Simulation summary

With DD-RSH-CAM, we obtain for a carbon substitutional on oxygen in Mg1 O4 Se1 (space group Pnma) (Wyckoff position 8d at (0.12, 0.05, 0.33)) (remark: further charges may be stable) an ε(4+/2+) − E_v of 2.15 eV, an E_c − ε(4+/2+) of 6.30 eV, an ε(2+/1+) − E_v of 4.07 eV, an E_c − ε(2+/1+) of 4.38 eV, an ε(1+/2-) − E_v of 6.73 eV and an E_c − ε(1+/2-) of 1.71 eV.

With HSE06, we obtain for an arsenic substitutional on oxygen in o-HfO2 (space group Pca21) (site 4a: 0.13 0.43 0.36) (remark: further charges may be stable) an ε(3+/1+) − E_v of 2.51 eV, an E_c − ε(3+/1+) of 3.57 eV, an ε(1+/0) − E_v of 3.36 eV, an E_c − ε(1+/0) of 2.73 eV, an ε(0/1-) − E_v of 3.42 eV and an E_c − ε(0/1-) of 2.66 eV.

Calculations on the (010) surface of LiScSiO4 (space group Pnma) (ending in half a plane of Li over O, from the bulk band edges) with HSE06 yield an electron affinity (EA) of 1.39 eV.

Calculations on a potassium substitutional on barium in Ba5 O9 Pt2 (space group P321) (Wyckoff 2d, x = 1/3, y = 2/3, z = 0.25) with HSE06 (remark: further charges may be stable) yield an ε(0/1-) − E_v of 0.62 eV and an E_c − ε(0/1-) of 3.06 eV.

With r²SCAN, we obtain for the (010) surface of Cu2HgSiS4 (space group Pmn21) (ending in 2 S over 2 Cu, from the bulk band edges) an ionization potential (IP) of 5.19 eV.

With r²SCAN with HSE06 band edges, we obtain for a nitrogen-on-silicon antisite defect in Ba1 N8 O1 Si6 (space group Imm2) (Wyck. 8e, frac. coords [0.2, 0.34, 0.97]) (remark: further charges may be stable) a zero-phonon line (ZPL) for hole capture at q = -2 of 2.96 eV, a structural relaxation energy after a defect of charge -2 captures a hole of 1.45 eV, an average vibrational quantum for hole capture by a center of charge -2 of 71 meV, a classical activation barrier to radiationless hole capture at a centre of charge -2 of 0.40 eV, a PL band maximum ħω_max for radiative capture of a VBM hole in charge state -2 of 1.52 eV and a photoluminescence linewidth at 300 K for recombination of a valence-band hole with the defect in charge state -2 of 0.80 eV.

Calculations on Au2 Ca1 F12 (space group P-4m2) with r²SCAN+rVV10 yield a shortest Au–F distance of 1.89 Å and a shortest Ca–F distance of 2.48 Å.

Calculations on the (110) face of A15 Nb3Bi (terminated by half a layer of Bi over Nb) with r²SCAN yield a work function of 4.17 eV.

Calculations on the (103) face of Al2 Ca3 O6 (space group I4/mmm) (terminated by 2 O over Al and Ca, from the bulk band edges) with r²SCAN yield an ionization potential (IP) of 4.54 eV.

Calculations on the (01-12) face of huntite-type YGa3(BO3)4 (terminated by O over GaBO (out of YGaB2O2), O and O, from the bulk band edges) with HSE06 yield an ionization potential (IP) of 8.55 eV.

Calculations on sulfur diffusing interstitially in zinc-blende GaSb (q=0) with CCSD(T) embedded in RPA+ (remark: The final single points moved r2SCAN's barrier by -0.23 eV, so it depends on the k-points, or on which electronic state a run finds) yield an E_mig for diffusion in three dimensions of 0.78 eV.

Calculations on interstitial H in BaAgScS3 (space group Pnma) with HSE06 yield an ε(1+/1-) − E_v of 1.48 eV and an E_c − ε(1+/1-) of 0.41 eV.

With r²SCAN with HSE06 band edges, we obtain for a gallium-on-copper antisite defect in Cd1 Cu1 Ga1 S3 (space group Cm) (in the growth limit that most favours this defect) (remark: further charges may be stable) a ΔH_f (E_F = E_VBM + E_g/2) of 0.65 eV.

With r²SCAN, we obtain for an isolated Sn solute atom in L21 Co2FeAl (remark: it replaces Al; with a chemical potential of -1.12 eV for the replaced atom) a solution energy relative to the elemental solute of 0.38 eV.

Calculations on VFeP (space group Pnma) with r²SCAN yield an atomic volume of 11.3 Å³ per atom.

With r²SCAN, we obtain for the (110) face of brownmillerite-type Ca2MnAlO5 (terminated by half a layer of Mn over CaO) an E_surf of 1.45 J m-2.

With r²SCAN+rVV10, we obtain for the (100) surface of La2OSe2 (space group Pnma) (ending in Se over La, from the bulk band edges) an electron affinity (EA) of 2.64 eV.

With HSE06, we obtain for a hafnium substitutional on silicon adjacent to the oxygen self-interstitial in low quartz (SiO2) an ε(0/1-) − E_v of 3.55 eV, an E_c − ε(0/1-) of 4.23 eV, an ε(1-/2-) − E_v of 4.35 eV and an E_c − ε(1-/2-) of 3.43 eV.

With r²SCAN+rVV10 with HSE06 band edges, we obtain for a tellurium-on-cadmium antisite defect in Cd1 Hg1 Te2 (space group Pmn21) a number of unpaired spins in charge state +2 of 0.00, a number of unpaired spins in charge state +1 of 1 and a number of unpaired spins in charge state 0 of 0.00.

With r²SCAN, we obtain for the (20-1) face of Ag2 B2 S3 Se1 (space group C2) (terminated by half a layer of Se over B, from the bulk band edges) an electron affinity (EA) of 3.60 eV.

With r²SCAN with HSE06 band edges, we obtain for P vacancy in NaP (space group P212121) (site 4a at 0.15 0.18 0.12, in the growth that favours it most) a ΔH_f (E_F = E_VBM + E_g/2) of 1.07 eV.

With r²SCAN, we obtain for germanium diffusing interstitially in zinc-blende ZnTe (q=+2) (remark: this method missed its lab check) an E_mig for diffusion in three dimensions of 1.29 eV.

Calculations on Cl1 O1 Pa1 Se1 (space group R3m) with r²SCAN+rVV10 yield a formation energy relative to the convex hull of 0.0 meV/atom, an E_coh per atom of 6.01 eV per atom, a ρ of 6.90 g/cc and a SOC-corrected formation energy of -2.594 eV per atom.

Calculations on a copper vacancy in Cu2 Hg1 S2 Se2 Si1 (space group Fmm2) with HSE06 yield an ε(0/1-) − E_v of 0.04 eV and an E_c − ε(0/1-) of 1.28 eV.